Simulation summary

According to r2SCAN, Fe2Co3Al [I4/mmm] has a density of 7.66 g/cm³, an energy above competing phases of -4 meV/atom, a cohesive energy of 4.86 eV/atom and a states at Fermi level of 0.16 per eV per atom. At the r2SCAN level, GaAlSiO4 [P63] shows a density of 3.11 g/cm³ and a cohesive energy of 5.78 eV/atom. According to r2SCAN, ScHfNb2N4 [P-3m1] has a density of 8.80 g/cm³, an energy above competing phases of 74 meV/atom, a cohesive energy of 6.98 eV/atom and a states at Fermi level of 0.39 per eV per atom. According to r2SCAN+rVV10, Ca3Hg2Se3 [P4/mmm] has a density of 6.06 g/cm³, an energy above competing phases of 44 meV/atom, a cohesive energy of 3.74 eV/atom and a states at Fermi level of 0.05 per eV per atom.